| compound | space group | system | method | calculated band gap [eV] |
|---|---|---|---|---|
| Au₃Rb₃Sb₂ | R3̄m | - | PBEsol+D3(BJ) | 0.80 |
| NaAuCl2 | Amm2 | at 2 GPa | LDA | 0.00 |